First-principles data

Sc3HfAl8 (space group Cm), neutral Hf-on-Al antisite (site 2 of 4), 36-atom cell, from the pure elements
functional: r2SCAN+D3(BJ)+SOC
remark: doubtful: it includes the strain energy of another functional's geometry
formation energy: 1.76 eV

PBr5 (space group Pbcm), neutral O interstitial, 48-atom cell, Br-rich
functional: TM
remark: doubtful: it includes the strain energy of another functional's geometry
formation energy: 0.94 eV

Ge3PO4F3 (space group P1), neutral F_i center, 33-atom cell, chemical potentials of the pure elements
functional: PBEsol+D3(BJ)
remark: doubtful: it includes the strain energy of another functional's geometry
formation energy: -1.91 eV

Al3IrRu2Sc3 (space group P-62m), neutral V_Sc center, 27-atom cell, chemical potentials of the pure elements
functional: rSCAN
remark: doubtful: it includes the strain energy of another functional's geometry
formation energy: 3.61 eV